Computed values

| Formula | Space group | System | Functional | Remark | Result |
|---|---|---|---|---|---|
| BP (boron phosphide) | No. 216 | Ga replacing B at the coherent twin interface with (111) twin plane, rotation twin, charge state 0, relative to the same site in the bulk | PBEsol on rescaled r2SCAN geometries (VASP) | not checked against measurements | site energy (1.0 Å from the fault's middle towards the anion face, in hexagonal stacking) -0.118 eV; site energy (1.6 Å from the fault's middle towards the cation face, in cubic stacking) -0.068 eV |
| gas-phase proton-transfer reaction GeH2F2 + HF → GeHF3 + H2 | - | - | CCSD(T)//ωB97X-D3(BJ) | the same calculation in ωB97M-V missed its lab check on activation energies; its basis overbinds saddles with such heavy atoms, so the barrier is probably too low | activation enthalpy at 298 K (from separated reactants, singlet path) 146.0 kJ/mol |
| sinoite (disilicon dinitride oxide) | - | Mn dopant on a Si site, charge 0, spin 3/2, about C1 symmetry, nucleus: Si with 1 O at 1.62 Å and 3 N at 1.72 to 1.73 Å, 3.13 Å from the atom with the most spin | HSE | the isotropic part lacks core polarization | principal ²⁹Si hyperfine value (smallest in size) -7.04 MHz; principal ²⁹Si hyperfine value (middle in size) -7.27 MHz; principal ²⁹Si hyperfine value (largest in size) -9.65 MHz |
| Si–N bond cleavage in the silicon oxynitride cluster model Si(OSiH3)2(NH2)-NHSiH3 by H2F3⁻ in aqueous solution | - | associative pathway, 3 additional explicit waters, etchant concentration 1 mol/L | PBE0-D3(BJ)/SMD//B3LYP-D4 | this method missed its lab check; the change with temperature is unreliable; probably overstates the barrier, as another protonated group would leave first; ωB97M-V's Si-N barriers are far below those from measured etch rates | log10 of the Eyring rate per bond in s⁻¹ (80 °C, 1 mol/L of etchant) 5.1 |
| transition state of the gas-phase abstraction Cu(P(CH3)3)Cp + CH3 → Cu(P(CH2)(CH3)2)Cp + CH4 | - | via the spin-doublet route | ωB97X-D3(BJ) | - | magnitude of the imaginary frequency 1845 cm-1; total Hirshfeld charge on the first reactant's atoms -0.01 e; net spin population on the first reactant's atoms 0.50 |
| periclase (magnesium oxide) | - | Ni dopant on a Mg site, total magnetization (μB): 2 for q = 0, 1 for q = -1 | HSE | such energies were too low in their lab check | vertical photoionization energy (electron release from charge -1) 2.44 eV; vertical emission energy if radiative (hole capture at charge -1) 4.10 eV |
| rhombohedral yttrium oxyfluoride | - | Ag in an interstitial position | r²SCAN | - | Bader charge of the Ag atom (defect charge +2) 0.95 e; Bader charge of the Ag atom (defect charge +1) 0.63 e; Bader charge of the Ag atom (defect charge -1) -0.41 e |
| hydroxylated (101) surface of α-cristobalite SiO2, 4.9 OH nm⁻², all single silanols | - | reaction O-VCl3* + H2O → O-VCl2(OH)* + HCl (co-reactant's ligand exchange; following O-H* + VCl4 → O-VCl3* + HCl; the grafted V is bonded to one O and one OH of the surface), surface supercell of 1.63 nm² | r2SCAN+rVV10 | - | length of the new V-O bond in the product 1.76 Å; length of the new H-O bond in the product 0.97 Å |
| aqueous oxidation of the Si-Ge bond of Si(OH)2-Ge on an edge of a ten-atom cage cut from silicon and capped with H, as on a (100) face, with Si elsewhere (a cluster model of SiGe) by peracetic acid | - | stepwise oxidation mechanism, 3 additional explicit waters, etchant concentration 1 mol/L | PBE0-D3(BJ)/SMD//B3LYP-D4 | this method missed its lab check; ωB97M-V's barriers for Ge and SiGe are far above those from measured etch rates | Gibbs energy barrier at 25 °C (largest rise from the reactants or any minimum reached first) 64.9 kJ/mol; log10 of the Eyring rate per bond in s⁻¹ (25 °C, 1 mol/L of etchant) 1.4 |
| H interstitial in amorphous In-Sn-O (In:Sn = 9:1) | - | model 2 (153 atoms/cell), Fermi level at EC, reservoir ½H2 | DD-PBE0 | a learned potential made the glass; the activation energy is too high, to judge by measurements on In-Ga-Zn oxides | lowest formation energy plus long-range migration barrier (charge +1) -0.28 eV |
| antipolar orthorhombic Pbca HfO2 with a lutetium cation fraction of 6.25% and a compensating oxygen-vacancy concentration of 1.56% of O sites | - | in-plane cell vectors of the polar phase's (111) plane scaled by 0% biaxial strain, own orientation of lowest energy, one special quasi-random Hf30Lu2O63 cell | r2SCAN+rVV10 | - | volume per cation site 33.22 Å³; mean in-plane stress (positive if tensile) 0.6 GPa |
| Al3Ru2 | No. 139 | La dopant on an Al site, most stable of the symmetry-inequivalent sites, chemical-potential limits from the pure elements or the onset of spontaneous vacancies, other compounds neglected | RPBE on r2SCAN geometries | not checked against measurements | solution energy (Ru-rich, La from bulk La) 1.96 eV; solution energy (Al-rich, La from bulk La) 3.09 eV |
| non-crystalline SiOCN with 11 atom % H (represented by Si40O40N18C10H14) | - | reaction Si-N + HBr → Si-Br + H-N of one molecule with one Si-N bond, at one 1.78 Å bond picked as typical, with the attacked Si bonded to 1 O, 2 N and 1 C, and the leaving N to 3 Si at angles of 109° and 126° to the bond, at the transition state | r2SCAN+rVV10 | the glass is a bond-switching model; the attacked bond doesn't fully break | imaginary wavenumber with the rest of the glass held still 1156 cm-1; distance from the attacked Si to the leaving N 1.87 Å; distance from the attacked Si to the molecule's Br 2.95 Å; distance from the molecule's Br to the transferred H 1.84 Å; distance from the leaving N to the transferred H 1.33 Å |
| amorphous phase of In-Ga-Zn-O with 1:3:6 cation stoichiometry | - | Zn atom (bonded to 4 O; 2.67 Å from the defect) at interstitial H (charge -1; as a hydroxyl; nearest metals Zn at 2.2 Å, Zn at 2.4 Å, Ga at 2.4 Å, Zn at 2.7 Å and Zn at 2.8 Å) | r²SCAN | not checked against measurements; a learned potential made the glass; metals trap two of the electrons, and in HSE06 such forms are almost never as stable as charge +1; includes a lasting rearrangement of the glass; without the cell's charged background, about 0.2 eV higher per unit of positive charge; with the core hole its sign may differ | initial-state Zn 1s binding-energy shift (relative to its element's mean in the defect-free film) -0.02 eV; initial-state Zn 1s binding-energy shift (relative to the same atom without the defect) 0.04 eV |
| monoclinic zirconia | No. 14 | Y dopant on a Zr site, charge 0, spin 1/2, about C1 symmetry, nucleus: O with 3 Zr at 2.06 to 2.18 Å, 2.68 Å from the atom with the most spin | r2SCAN on HSE06 geometries | a lower, rearranged state exists | net spin on the atom (in its Voronoi cell) 0.084 electrons |
| zinc-blende ZnTe | - | Gd dopant on a Zn site | DD-RSH-CAM | spin-orbit coupling matters here, and is left out; this method missed its lab check; 4f levels left out | transition level above valence band (+1/0) 2.15 eV; transition level below conduction band (+1/0) 0.66 eV; transition level above valence band (0/-1) 2.53 eV; transition level below conduction band (0/-1) 0.27 eV |
| amorphous phase of In-Ga-Zn-O with 1:1:4 cation stoichiometry | - | O atom (bonded to 1 In, 1 Ga and 2 Zn; 3.11 Å from the defect) at interstitial H (charge -1; as H on metal; nearest metals Zn at 1.6 Å, Zn at 1.7 Å, In at 2.9 Å, In at 2.9 Å and Zn at 3.0 Å) | LAK on r2SCAN geometries | such values missed their lab check; a learned potential made the glass; usually not the lowest form at this charge | quadrupole coupling C_Q of ¹⁷O 2.05 MHz |
| bare bixbyite Y2O3(111) | - | reaction Y* + B(CH3)3(g) → [1 B in Y's place]* + Y(CH3)3(g) at a top Y atom (originally bonded to 5 O), 1.94 nm² cell | r2SCAN+rVV10 | not checked against measurements | reaction energy of the conversion 6.21 eV |
| diffusion of the interstitial N along the Σ3 (112)[1-10] symmetric tilt grain boundary in L12 Al3Sc | - | - | r²SCAN | not checked against measurements | segregation energy from the same defect in bulk Al3Sc (negative if bound) -0.98 eV |
| amorphous phase of In-Ga-Zn-O with 3:2:1 cation stoichiometry | - | O atom (bonded to 3 In and 1 Ga; to 2 In and 1 Zn without the defect; 3.96 Å from the defect) at an O vacancy (charge +2; the missing O was bonded to 1 In and 2 Ga; nearest metals In at 1.9 Å, Ga at 2.2 Å, Ga at 2.7 Å, Ga at 3.4 Å and Ga at 3.5 Å) | LAK on r2SCAN geometries | such values missed their lab check; a learned potential made the glass; includes a lasting rearrangement of the glass; the sign means little, as η is near 1 | quadrupole coupling C_Q of ¹⁷O 2.04 MHz |
| [Hg(C5H7O2)(H2O)3]⁺(aq) ⇌ [Hg(C5H7O2)(OH)](aq) + 2 H2O + H⁺(aq) | - | ligand, in any protonation state: acetylacetonate | LC-ωPBE-D3(BJ)/SMD//B3LYP-D4 with no outer waters and a literature proton hydration energy | the same calculation in ωB97M-V/SMD missed its lab check; the method's mean absolute error on like measurements is 4.1 log units | pKa at 25 °C -1.7 |
| HBr-adsorbed anatase TiO2(001) (1.6 HBr/nm², initially bare) | - | removal of one surface atom as H2O(g), cell area 1.28 nm² | HSE06//r2SCAN+rVV10 | not checked against measurements; a rebuilt layer, which a real surface needn't reach; an upper bound; the starting surface has a lower form | removal energy (at the easiest site found, with any ligands taken from the surface) 1.54 eV |
| gallium zinc oxide (amorphous, 5 Ga per 1 Zn) | - | metal with a share of the trapped electrons at an O vacancy (charge 0) | r2SCAN ΔSCF | not checked against measurements; a learned potential made the glass; some sites include a lasting rearrangement of the glass | core-level Ga 2p binding-energy shift (relative to its element's mean in the defect-free film, mean over 60 sites where that is Ga) -0.38 eV; core-level Ga 2p binding-energy shift (relative to its element's mean in the defect-free film, lowest of 60 sites where that is Ga) -1.03 eV; core-level Ga 2p binding-energy shift (relative to its element's mean in the defect-free film, highest of 60 sites where that is Ga) 0.30 eV; scatter (1σ) of the core-level Ga 2p binding-energy shift (over 60 sites where that is Ga) 0.27 eV; core-level Ga 2p binding-energy shift (relative to its element's mean in the defect-free film, mean over the 50 sites where it's bonded to 3 O) -0.39 eV; core-level Ga 2p binding-energy shift (relative to its element's mean in the defect-free film, mean over the 10 sites where it's bonded to 4 O) -0.33 eV |
| isolated Ag adatom at the B-type step (triangular microfacet) on Re(0001) | - | - | r2SCAN+rVV10 | - | distance to the nearest Re atom (at the step's foot) 2.75 Å; Bader charge (at the step's foot) -0.06 e; magnitude of its Hirshfeld spin moment (at the step's foot) 0.00 μB |
| (010)-oriented monoclinic HfO2 between two (001)-oriented TiN electrodes with O added at an areal density of 3.7 nm⁻² | - | O atom (bonded to 1 Si at 1.69 Å and 3 Hf at 2.28 to 2.50 Å; bonded to the added Si; 4.2 Å into the monoclinic HfO2(010) from the electrode's outer plane) at Si on Hf's site (3.6 Å into the monoclinic HfO2(010) from the electrode's outer plane) in a stack | PBEsol ΔSCF on r2SCAN geometries | atoms' shifts narrowly missed their lab check; one small model of the interface; includes a wider rearrangement of the stack; the shift's zero is unsure by a few tenths of an eV | core-level O 1s binding-energy shift (relative to the mean line 3 to 5.5 Å from the metal in the monoclinic HfO2(010) without the defect) 0.84 eV; initial-state part of the O 1s shift (relative to the mean line 3 to 5.5 Å from the metal in the monoclinic HfO2(010) without the defect) 0.57 eV; final-state (screening) part of the O 1s shift (relative to the mean line 3 to 5.5 Å from the metal in the monoclinic HfO2(010) without the defect) 0.27 eV |
| Zn_Zr substitutional defect in amorphous Ru50Zr50 | - | average over sites | r²SCAN | not checked against measurements; a learned potential made the glass; only 1 site gave a value; sites were chosen for an easy hop of the host's atom | binding energy to a neighbouring Zr vacancy (positive if they attract) -0.06 eV; barrier to hop into a neighbouring Zr vacancy 0.26 eV |
| silicon-doped wurtzite Zn0.67Mg0.33O (4.17% of the cation sites) with 4.17% compensating cation vacancies | - | zero pressure, one Zn28Mg16Si2O48 SQS | r2SCAN+rVV10 | - | mean Bader charge of Zn 1.28 e; mean Bader charge of Mg 1.74 e; mean Bader charge of Si 3.30 e; mean Bader charge of O -1.46 e |
| orthorhombic (Pca2_1) Hf0.5Zr0.5O2(001) ferroelectric capacitor with O-terminated RuO2(100) electrodes at zero bias | - | 8 cation planes thick, ordered alloy, rutile RuO2 strained to fit the film, abrupt single-domain model, polarization counted from cubic fluorite, with 1/2 O added for each outermost cation at its top interface, polarized away from the top interface | r2SCAN+rVV10 | not checked against measurements; sensitive to spin; the film became distorted at an interface | out-of-plane electric field in the film (negative if it opposes the polarization) -10.6 MV/cm |
| single Ti adatom on a WS2 monolayer | - | - | r2SCAN+rVV10 | the adatom is metastable, as it's lower once it enters or rearranges the surface | distance to the nearest S atom (at its lowest site) 2.38 Å; height above the clean surface's outermost atom (at its lowest site) 1.53 Å; Bader charge (at its lowest site) 1.03 e; magnitude of its Hirshfeld spin moment (at its lowest site) 2.34 μB |
| reactant complex of the gas-phase protolysis Al(CH3CH(CH3)O)(CH3)2 + CH3CH2OH → Al(CH3CH(CH3)O)(CH3CH2O)(CH3) + CH4 | - | singlet spin state | PW6B95-D3(BJ)//ωB97X-D3(BJ) | not checked against measurements | enthalpy at 298 K relative to the separated reactants -84.9 kJ/mol |
| wurtzite GaN | P63mc | Fe on Ga's site next to O on N's site, charge +1, spin 5/2, about Cs symmetry, nucleus: Ga with 4 N at 1.94 to 1.95 Å, 3.2 Å from the atom with the most spin, mean of 2 alike | HSE | the isotropic part lacks core polarization | principal ⁶⁹Ga hyperfine value (smallest in size) 5.01 MHz; principal ⁶⁹Ga hyperfine value (middle in size) 5.78 MHz; principal ⁶⁹Ga hyperfine value (largest in size) 8.87 MHz |
| AlTi2C | No. 194 | vacancy-mediated migration of Cr, substitutional on the Al site, paired with V_Al | optB86b-vdW on r2SCAN geometries | the same calculation in r2SCAN missed its lab check | activation energy of diffusion at a fixed vacancy concentration 0.73 eV |